Simulation summary

Compound & Method & Remark & Result \\
\hline
c-BN (001)/Zr3Au interface & r2SCAN with HSE06 band edges & this method failed its lab check & electron injection barrier 2.87 eV; hole injection barrier 2.91 eV \\
NbO (110) (Pm-3m) on top of CuGaSe2 (101) (I-42d) & r2SCAN+rVV10 with HSE06 band edges & this method failed a lab check: a barrier's change between two metals on one substrate & electron injection barrier 0.49 eV; hole injection barrier 0.88 eV \\
film of Hf (0001) on Ti-terminated Ti3AlC2 (0001) (312 MAX structure) & r2SCAN+rVV10 & - & work of interfacial separation per unit area 4.17 J m-2; Wad (capped at 2γ_metal) 4.17 J m-2; equilibrium interface separation deq 2.68 Å \\
ZrN (100) (Fm-3m)/Rb2SnCl6 (100) (Fm-3m) interface & r2SCAN+rVV10 & - & closest atomic contact across the interface 2.56 Å; interface dipole -1.55 eV \\
Cu3Sn (021) (Pmmn)/MoSe2 (0001) (P63/mmc) interface & r2SCAN+rVV10 & this method failed a lab check: work of separation & interface separation energy 0.52 J m-2 \\
Sr0.5Pb0.5Hf0.25Ti0.75O3/LaScO3 heterostructure grown on Sr0.5Pb0.5Hf0.25Ti0.75O3(001) & a dielectric-dependent hybrid+SOC & - & band offset VBM(first layer) − VBM(second layer) 0.859 eV; computed band gap Eg of the first layer 2.659 eV; computed band gap Eg of the second layer 6.208 eV \\
Hf2Ga on c-BN(001) & r2SCAN with HSE06 band edges & this method failed its lab check & electron injection barrier 3.00 eV; hole injection barrier 2.79 eV \\
TiSi (001) (Pnma) on top of HfSe2 (0001) (P-3m1) & r2SCAN+rVV10 with HSE06 band edges & this method failed a lab check: a barrier's change between two metals on one substrate & electron injection barrier 0.18 eV; hole injection barrier 0.82 eV \\
P63/mmc YCuO2(10-10) on P4/n SrBr2(100) & r2SCAN+rVV10 & - & interface separation energy 0.98 J m-2; closest atomic contact across the interface 2.50 Å; interface dipole -0.99 eV \\
RbAlF4 (100) (P4/mbm)/Ba2TiSi2O8 (110) (P4bm) interface & r2SCAN+rVV10 & - & interface separation energy 0.77 J m-2; closest atomic contact across the interface 1.81 Å; interface dipole -0.84 eV \\
In0.125Al0.875As0.25Sb0.75/AlAs1−xSbx (x = 0.5625) heterostructure grown on InAs(001) & HSE06+SOC & - & band offset CBM(second layer) − CBM(first layer) -0.213 eV; band offset VBM(first layer) − VBM(second layer) 0.110 eV; computed band gap Eg of the first layer 1.439 eV; computed band gap Eg of the second layer 1.336 eV \\
ScAlN2 (110) (Pmc21) [wurtzite (10-10)]/Sr3SiO (100) (Pnma) interface & r2SCAN+rVV10 & - & interface separation energy 1.39 J m-2; closest atomic contact across the interface 2.56 Å; interface dipole 0.19 eV \\
AlP (110) (F-43m)/ZnSiAs2 (110) (I-42d) heterojunction & r2SCAN+rVV10 with dielectric-dependent hybrid r2SCAN band edges & not checked against measurements & band offset VBM(film) − VBM(substrate) -1.13 eV; band offset CBM(film) − CBM(substrate) -0.35 eV \\
InAs1−xSbx (x = 0.125)/In0.625Ga0.375As0.75Sb0.25 heterostructure grown on InAs(001) & HSE06+SOC & - & band offset CBM(second layer) − CBM(first layer) 0.112 eV; band offset VBM(first layer) − VBM(second layer) -0.114 eV; computed band gap Eg of the first layer 0.136 eV; computed band gap Eg of the second layer 0.134 eV \\
single-layer GaSe in contact with Mg (10-10) & r2SCAN+rVV10 & - & ideal work of separation (unrelaxed) 0.336 J m-2; interfacial separation d_int 2.86 Å; WF of the contact 3.698 eV; ΔE_vac on adding the sheet 0.106 eV \\
Ti5Si4 (001) (P41212)/PbSe (100) (Fm-3m) interface & r2SCAN+rVV10 & this method failed a lab check: work of separation & interface separation energy 1.70 J m-2 \\